First-principles data

When Cd3(C4O4)2(OH)2 (space group C2/m) is calculated with r2SCAN+rVV10, the nearest neighbours (H–O) is 0.97 Å, the nearest neighbours (C–O) is 1.24 Å and the nearest neighbours (Cd–O) is 2.19 Å.

When Cs2LiPO4 (space group Cmc2_1) is calculated with r²SCAN, the elastic constant (C11) is 94.2 GPa, the elastic constant (C12) is 18.6 GPa, the elastic constant (C13) is 15.0 GPa, the elastic constant (C22) is 46.2 GPa, the elastic constant (C23) is 17.2 GPa and the elastic constant (C33) is 62.5 GPa.

We ran r2SCAN+rVV10 on Laves phase RbBi2 and found that its states at the Fermi level per eV per atom of its element (Bi 6s) is 0.030 and its states at the Fermi level per eV per atom of its element (Bi 6p) is 0.53.

We ran r²SCAN on NpIn7 (space group Fm-3m) and found that its states at the Fermi level per eV per atom of its element (Np 6d) is 0.67, its states at the Fermi level per eV per atom of its element (Np 5f) is 0.55, its states at the Fermi level per eV per atom of its element (In 5s) is 0.11 and its states at the Fermi level per eV per atom of its element (In 5p) is 0.30.